Simulation summary

r²SCAN predicts that the Hf-Mo-Ir compound Hf₂MoIr (space group Fm3̄m) has a volume per atom of 17.5 Å^3/atom.